Computed values

Compound, Space group, Case, Functional, Density of states within about 0.2 eV of the Fermi energy [states/eV per atom]
(001) Pt2Mo-type VNi2 surface, Immm, 3.8 Å thin film, DFT (PBE), 1.991
(10-10) WAl5 surface, P6_322, 8.4 Å thin film, DFT (PBE), 0.487
(0001) corundum-type titanium sesquioxide surface, R-3c, 9.3 Å thin film, DFT-LDA, 1.049
beta-zirconium monosilicide, -, -, DFT (PBE), 0.283